Computed values

cubic PtAl2 (Fm-3m), carbon trapped by the aluminum vacancy, C next to 4 Al and 1 Pt, host Pt displaced off the lattice sites, including the vacancy's formation, C taken from CH4 with release of H2, removed Al referred to the pure element / r²SCAN (remark: not checked against measurements) / heat of solution without zero-point correction 5.44 eV / solution energy E_sol including zero-point energy 4.86 eV
cubic WN (Pm-3m), lithium substituting for tungsten / r²SCAN (remark: not checked against measurements) / heat of solution of lithium (references: bulk Li and bulk W) 1.56 eV